DFT results

## Cu<sub>2</sub>Na<sub>4</sub>RbCsS<sub>4</sub> (space group Cmmm)
r²SCAN results
density: 2.857 g/cm³
mean distance to the nearest neighbour: 2.557 Å
lattice constant a: 6.931 Å
lattice constant b: 13.69 Å
lattice constant c: 6.931 Å
mean distance from Cs to its 4 nearest neighbours: 3.466 Å

## Pb<sub>2</sub>Ge<sub>2</sub>PAs<sub>3</sub> (space group C2)
GGA-PBEsol results
density: 6.855 g/cm³
mean distance to the nearest neighbour: 2.495 Å
lattice constant a: 10.44 Å
lattice constant b: 7.023 Å
lattice constant c: 6.957 Å
β of the conventional cell: 129.2 °